## diamond cubic Si (Fd-3m), zinc-gallium pair (Zn_Si–Ga_Si), charge 0, spin 1/2, about Cs symmetry, nucleus: Si with 1 Zn at 2.32 Å and 3 Si at 2.33 to 2.36 Å, 4.06 Å from the atom with the most spin
PBEsol on HSE06 geometries results
remark: probably depends on the cell's size; rough, as it's sensitive to the k-mesh; the isotropic part lacks core polarization
isotropic HFCC of ²⁹Si: 5.92 MHz
²⁹Si dipolar hyperfine coupling T (A∥ = a_iso + 2T): -1.26 MHz

## NH₂/H-terminated AlN(10-10) (one NH₂ on each surface Al, one H on each surface N), band of the Al-N stretch of NH2 bonded to Al (mixed with the motion of the slab's own bonds; 2 modes per cell) at the reacting site before the step N-H* + SiMe3(NMe2) → N-SiMe3* + HNMe2, cell area 0.9 nm²
r²SCAN+rVV10 results
ω_harm (intensity-weighted mean): 733 1/cm
harmonic vibrational frequency upon H-to-D isotopic substitution: 706 1/cm

## α-quartz SiO₂, palladium atom occupying a silicon lattice site (Pd_Si), net spin moment: 2 μB for charge 0, 1 μB for charge -1, metastable defect configuration for charge -1
HISS + one-dimensional multiphonon theory with HSE06 coupling results
remark: the spin is unsure; a lower state was found; from an extrapolated curve; other routes probably dominate; such values missed their lab check badly, and real capture can be far faster
direct MPE hole capture cross section at room temperature (initial charge -1): 2.2e-22 cm²

## aqueous-phase complex formation equilibrium [Ga(H₂O)₆]³⁺ + CH₂N₅⁻ ⇄ [Ga(CH₃N₅)(OH)(H₂O)₄]²⁺ + H₂O, ligand, in any protonation state: 5-aminotetrazolate
PBE0-D3(BJ)/SMD//B3LYP-D4 with no outer waters results
remark: the same calculation in ωB97M-V/SMD missed its lab check; the method's mean absolute error on like measurements is 8.8 log units
lg K for complex formation at 25 °C: 16.5

## Ti-doped m-Hf₀.₅Zr₀.₅O₂ (P21/c), 9.38 cat% Ti, no applied stress, one SQS realization with cell contents Zr₁₅Hf₁₄Ti₃O₆₄
DFT-HSE06 results
one third of the trace of the static dielectric tensor at fixed strain: 20.1
lowest eigenvalue of the clamped static dielectric tensor: 16.0
second-largest principal static permittivity at constant strain: 20.6
ε_max^S (static, largest principal value): 23.5

## SiCl3OCH(CH3)2 adsorbed on Si/Ti-terminated Ti5Si3(0001)
detailed balance with unit sticking on RPBE//rev-vdW-DF2 results
remark: the same calculation in rev-vdW-DF2 missed its lab check on binding energies; its magnetic state may differ from rev-vdW-DF2's; the program warned about an electronic state; some starts fell apart, so it may be short-lived
desorption rate constant at 200 °C, log10(k/s⁻¹): 10.1
desorption rate constant at 300 °C, log10(k/s⁻¹): 11.4
desorption rate constant at 400 °C, log10(k/s⁻¹): 12.3

## heavily doped InGaZnO₄ (R3m) in which 1.4×10²¹ tin atoms per cm³ replace 11.1% of the indium atoms, host crystal with unmixed Ga and Zn layers at its undoped r2SCAN lattice constants, regularly spaced neutral dopants, without spin-orbit effects
DFT-r2SCAN results
remark: not checked against measurements
calculated undoped band-gap energy Eg0: 1.749 eV

## AlSb (F-43m), undissociated screw dislocation, Burgers vector 1/2⟨110⟩, line along ⟨110⟩, core structure: glide set, reconstructed with a double period, dipole array with cores 21 Å apart
dielectric-dependent r²SCAN hybrid on r²SCAN geometries results
remark: the same calculation in r2SCAN missed its lab check; the lowest core is split in two, so its energy depends on the cell
core energy relative to the lowest-energy core structure in r2SCAN: 0.042 eV/Å

## InGaZnO₄ (P2/m), fluorine atom occupying an oxygen lattice site (F_O), Ga and Zn ordered in rows, charge +1, on the O site with 1 Zn at 1.98 Å and 3 In at 2.15 to 2.17 Å, atom: Zn with 4 O at 1.94 to 2.15 Å and 1 F at 2.15 Å, 2.2 Å from the defect
PBEsol ΔSCF on r²SCAN geometries results
remark: such values missed their lab check, which had only other elements
change in zinc 2p binding energy from its perfect-crystal value: 0.54 eV

## adsorbed Ti(C₂H₅)F₃ + adsorbed H → adsorbed TiF₃ + adsorbed C₂H₆ on Al-terminated Al₃Ti(110)
harmonic transition-state theory on r²SCAN+rVV10//rev-vdW-DF2 results
remark: the same calculation in rev-vdW-DF2 missed its lab check on barriers; may include the slab's own magnetism
log10 of the site-normalized backward rate constant in s⁻¹ at unit coverages, 300 °C: 5.2

## F⁻-induced Ge–H bond scission in the SiGe model cluster GeH(SiH₃)F–H in water, 3 additional explicit H₂O, etchant at 1 mol L⁻¹, associative reaction path
LC-ωPBE-D3(BJ)/SMD//B3LYP-D4 results
remark: this method missed its lab check; the change with temperature is unreliable; ωB97M-V's barriers for Ge and SiGe are far above those from measured etch rates
common logarithm of the transition-state theory (TST) rate per bond per second in 1 molar etchant at 80 °C: -10.5

## Zn at the Σ5 (310)[001] symmetric tilt grain boundary in bcc Mo, one solute atom per 0.78 nm²
RPBE results
remark: the same calculation in r2SCAN missed its lab check
minimum segregation energy over all sites, relative to a substitutional site in bulk Mo (negative if bound): -0.30 eV